{"compound": "lead cadmium selenide PbCd2Se3", "space_group": "Imm2, no. 44", "method": "r2SCAN meta-GGA", "formation energy [eV per atom]": -0.64}
{"compound": "intermetallic Zr8Co2NiPd", "space_group": "P422, no. 89", "method": "MS-PBEl", "formation energy [eV per atom]": -0.33}